Simulation summary

Compound	System	Functional	Remark	Transition level above valence band of amorphous In2O3 (+1/0) [eV]
O vacancy with 2 Al occupying the place of 2 neighboring Hf in the interfacial region of amorphous HfO2 on amorphous In2O3	within non-crystalline HfO2, 2.0 Å from interface no. 1	DFT (r2SCAN)	one site in one model; a metastable level in HSE06; a nearby site is lower; a lower state of another sort isn't counted; includes a wider rearrangement of the stack; the same calculation in HSE06 missed its lab check	0.63